{"compound": "Zn11VO12", "space_group": "R3", "method": "r²SCAN", "bulk elastic modulus [GPa]": 145}
{"compound": "HgCdIn6Ge6Sb2O28", "space_group": "R-3m", "method": "HSE", "calculated bandgap energy [eV]": 2.25}
{"compound": "NiO", "space_group": "Fm-3m", "system": "(100) surface", "method": "the study of adsorption in HSE06+D4 (starting from r2SCAN's structures)", "E_ads(O) from HSE06+D4 [eV]": 3.80, "energy of adsorption of OH from the D4-corrected HSE06 hybrid functional [eV]": 1.83, "HSE06-D4 adsorption energy of O relative to that of OH [eV]": 1.97}
{"compound": "MgGaSiN3", "space_group": "P2_1", "method": "a calculation of effective masses (r2SCAN on HSE06's structure, without spin-orbit coupling)", "electron effective mass for density of states calculations [m_e]": 0.31, "density of states effective mass of holes mdh [m_e]": 5.37, "average effective mass of holes [m_e]": 3.89, "minimum interband spacing to the next-higher band over near-edge electron states [eV]": 1.35, "m*e along the lightest axis [m_e]": 0.30, "maximum directional electron effective mass [m_e]": 0.32}
{"compound": "N-Nb2O5", "space_group": "C2/m", "method": "HSE", "calculated bandgap energy [eV]": 3.04, "experiment": "Nb2O5 (phase not stated): band gap = 3.4 eV (approximate)"}
{"compound": "MnSbS2Br", "space_group": "C2/m", "method": "r2SCAN+rVV10", "highest magnetic moment on any atom [μ_B]": 4.38, "magnetization [T]": 0.00, "energy of the lowest non-ferromagnetic order relative to the ferromagnetic state [meV per magnetic atom]": -28}
{"compound": "Ag2ZnSiTe4", "space_group": "I-42m", "method": "r2SCAN+rVV10", "crystal density [g cm⁻³]": 5.77, "signed distance to the hull of all other phases (positive above) [meV per atom]": 33, "atomisation energy per atom [eV per atom]": 3.00}
{"compound": "tetragonal Na3SbS4", "space_group": "P-42_1c", "method": "the study of doping limits (r2SCAN+rVV10, against HSE06's band edges)", "n-type pinning energy below the CBM [eV]": 0.84}
{"compound": "YAl2", "space_group": "P63/mmc", "method": "r²SCAN", "atomic volume [A^3/atom]": 20.2}
{"compound": "SrPtSi", "space_group": "P213", "method": "r²SCAN", "bulk elastic modulus [GPa]": 87}
{"compound": "Ba2SrMgTa2O9", "space_group": "P3m1", "method": "r²SCAN", "atomic volume [A^3/atom]": 13.4}
{"compound": "scheelite-type YVO4", "space_group": "I41/a", "system": "ion: O, by: vacancy, directions: 3", "method": "a learned potential (on structures that it relaxed and DFT didn't)", "activation energy for oxygen migration in all three dimensions by the vacancy mechanism, from a machine-learned interatomic potential [eV]": 1.14}
{"compound": "RbLiO", "space_group": "P4/nmm", "method": "r2SCAN+rVV10", "formation enthalpy [eV per atom]": -1.55}
{"compound": "Tl8TiO6", "space_group": "R-3", "method": "r2SCAN+rVV10", "shear modulus [GPa]": 8, "Young's modulus [GPa]": 21}
{"compound": "Be2Al5Si2As9", "space_group": "C2", "system": "substitutional gallium on the silicon site (GaSi)", "method": "a hydrogen-like model (on r2SCAN's band mass)", "remark": "a hydrogen-like estimate", "Ga acceptor binding energy measured from the VBM [eV]": 0.09, "ionisation energy of the defect's deepest level with respect to the closer band edge [eV]": 0.09}
{"compound": "Mg3Ga3N5", "space_group": "R3m", "method": "HSE", "calculated minimum vertical gap between the valence and conduction bands [eV]": 2.30, "calculated band-gap energy (incl. SOC) [eV]": 2.29, "crystal density [g cm⁻³]": 4.52, "signed distance to the hull of all other phases (positive above) [meV per atom]": 59}
{"compound": "TaPd3", "space_group": "Pmmn", "system": "(010) surface", "method": "r²SCAN", "work function φ [eV]": 4.83}
{"compound": "Ca2TaO4", "space_group": "Pbca", "method": "r²SCAN", "remark": "the magnetic order is undecided", "net spin moment [μ_B/atom]": 0.00}
{"compound": "NdFeSi", "space_group": "P4/nmm", "method": "r2SCAN+rVV10", "remark": "4f moments left out", "highest magnetic moment on any atom [μ_B]": 2.41, "magnetization [T]": 0.00, "Fermi-level spin polarization magnitude [%]": 0.00, "energy of the lowest non-ferromagnetic order relative to the ferromagnetic state [meV per magnetic atom]": -102, "experiment": "saturation moment per atom = 0.467 μB (PbFCl type)"}
{"compound": "Zr2WRe3", "space_group": "R-3", "method": "r²SCAN", "net spin moment [μ_B/atom]": 0.00}
{"compound": "Ir15Ga16", "space_group": "Fm-3m", "system": "(110) surface", "method": "r²SCAN", "surface formation energy [J/m2]": 1.30}
{"compound": "KAs", "space_group": "P2_12_12_1", "method": "r²SCAN", "bulk elastic modulus [GPa]": 18}
{"compound": "MnP-type PdGe", "space_group": "Pnma", "method": "r²SCAN", "bulk elastic modulus [GPa]": 137}
{"compound": "Bi12SbO20", "space_group": "I23", "method": "r2SCAN+rVV10", "calculated bandgap energy [eV]": 0.44}